First-principles data

r2SCAN run on amorphous InGaZnO4 with a low mass density of 5.24 g cm⁻³, Ga atom (bonded to 4 O; 2.53 Å from the defect) at an O vacancy (charge +2; the missing O was bonded to 1 In, 1 Ga and 1 Zn; nearest metals Zn at 1.8 Å, In at 2.3 Å, Ga at 2.5 Å, Ga at 3.5 Å and In at 4.0 Å) (remark: such values missed their lab check; a learned potential made the glass; includes a lasting rearrangement of the glass) finished: quadrupole coupling C_Q of ⁷¹Ga = -18.6 MHz, field-gradient asymmetry η = 0.72
r2SCAN run on amorphous InGaO_x (In/Ga = 1/2), Ga atom (bonded to 5 O; to 6 O without the defect; 2.01 Å from the defect) at an O vacancy (charge +2; the missing O was bonded to 2 In and 1 Ga; nearest metals Ga at 2.0 Å, In at 2.1 Å, In at 2.5 Å, In at 3.0 Å and In at 3.2 Å) (remark: such values missed their lab check; a learned potential made the glass; the sign means little, as η is near 1) finished: quadrupole coupling C_Q of ⁷¹Ga = 16.8 MHz, field-gradient asymmetry η = 0.99